DFT results

crystal; space group; system; functional; remark; result
reaction CH2C(CH2)CH2O* + O* → CH2C(CH)CH2O* + OH* on the Ru(10-15) surface; -; -; RPBE//rev-vdW-DF2; not checked against measurements; reaction energy (each species adsorbed separately) 0.64 eV
gas-phase reaction CrBr3 → CrBr2 + Br; -; -; PBE0-D3(BJ); -; "bond dissociation enthalpy at 298 K 224.5 kJ/mol; reaction entropy at 298 K and 1 bar 132 J/(mol K)"
gas-phase protolytic ligand exchange between TaCl5 and CH3CH(CH3)OH forming Ta(CH3CH(CH3)O)Cl4 and HCl; -; -; ωB97M-V//ωB97X-D3(BJ); this method missed its lab check on activation energies; activation enthalpy at 298 K (from separated reactants, singlet path) -20.6 kJ/mol
H_i in a-InGaZnO4 (quench rate 270 K/ps); -; mean value for oxygen sites that each bond to 3 indium atoms; r2SCAN; "a learned potential made the glass; not checked against measurements"; energy relative to the average O site (charge +1) -0.19 eV
a 4-atom Ir cluster on bare RuAl(110); -; lowest form found, unreacted with the surface; r2SCAN+rVV10; "this method missed its lab check; a larger cell may hold a lower, longer shape; the program warned about an electronic state; the slab's magnetism may be an artefact"; "binding energy per atom against isolated adatoms (positive if bound) 0.55 eV; energy to detach one atom as an isolated adatom 0.78 eV; energy per atom relative to the bulk metal 0.96 eV; binding energy per atom against free atoms (positive if bound) 6.61 eV; energy to split into adsorbed clusters of 2 and 2 atoms 0.53 eV"
wurtzite BeO; P63mc; Cl on O's site, charge +1; HSE06; -; "distance from Cl to Be (the 3 nearest Be) 1.96 Å; stretching force constant between Cl and Be (the 3 nearest Be) 6.5 eV/Å²; distance from Cl to Be (the 4th nearest Be) 2.02 Å; stretching force constant between Cl and Be (the 4th nearest Be) 3.9 eV/Å²"
Si(100)-(2×1) with every dimer capped by one OH and one H, the OH groups aligned on one side of the row; -; "C atom (in C4H8O; bonded to 3 H and C) of reacted butanal (inserted into a surface Si-Si bond), areal coverage of 0.85 per square nanometer"; r2SCAN on r2SCAN+rVV10 geometries; other products may be lower; "Bader charge of C (ground state) 0.08 e; Bader charge of C (with the core hole, counting its charge) -1.11 e; adsorbate's gain of Bader electrons with the core hole (which overstates the charge transfer) 0.13"
gas-phase protolysis Ir(C2H4)2Cp + HCOOH → Ir(C2H4)2(HCOO) + CpH; -; -; ωB97M-V//ωB97X-D3(BJ); this method missed its lab check on transition metals' reaction enthalpies; "reaction enthalpy at 298 K 101.4 kJ/mol; Gibbs energy of reaction at 100 °C and 1 bar 98.9 kJ/mol; Gibbs energy of reaction at 200 °C and 1 bar 98.0 kJ/mol; Gibbs energy of reaction at 300 °C and 1 bar 97.1 kJ/mol; Gibbs energy of reaction at 400 °C and 1 bar 96.2 kJ/mol"
InAs; -; Zn incorporated on the In sublattice (Zn_{In}), growth conditions chosen to minimise the dopant's formation energy, chemical potentials of -0.2 eV (Zn) and -0.52 eV (In) referenced to the elements; r2SCAN+rVV10 with HSE06 band edges + a hydrogenic model with r2SCAN's band mass; not checked against measurements; formation energy with Fermi level at valence band top (charge 0) 0.58 eV
Si2N2O glass; -; one triplet O2 molecule, energetically preferred site in one glass model, centered 2.42 Å from the nearest atom of the unperturbed network, closest approach O–O at 2.54 Å, guest at rest; r2SCAN+rVV10; "a learned potential made the glass; the search can miss sites where the gas takes an electron or reacts"; "Bader charge of the molecule -0.09 e; share of the free molecule's spin that stays on it 0.97; bond length in the molecule 1.223 Å; largest displacement of an atom of the glass 0.14 Å; strain energy of the glass 0.12 eV"
amorphous silicon oxycarbide with 9% C and no H (modelled as Si42C10O64); -; one NO molecule, at one cell's bottleneck, in a ring of 7 Si and 7 O atoms, centred 2.29 Å from the nearest atom of the undisturbed glass, closest contact O to O 2.50 Å; r2SCAN+rVV10; "not checked against measurements; the glass is a bond-switching model; the search can miss sites where the gas takes an electron or reacts; the barrier is only a lower bound for its path"; "barrier to permeation (highest point of the easiest path through the glass, relative to the free gas) 0.42 eV; barrier to diffusion (highest point of the easiest path through the glass, relative to the lowest site) 0.80 eV; zero-point correction to the barrier to permeation 0.05 eV"
amorphous SiO2 surface carrying 4.1 × 10¹⁴ OH/cm²; -; "band of the O-H stretch of hydrogen-bonded OH bonded to Si (the lower in wavenumber of 2 such; one mode per cell) at the reacting site after the step O-H* + SiMe3Cl → O-SiMe3* + HCl, in-plane cell area of 1.5 nm²"; rev-vdW-DF2; "not checked against measurements; one small patch, and a learned potential made the glass; the product may have lower forms"; infrared intensity (per cell, field normal to the surface) 0.0 km/mol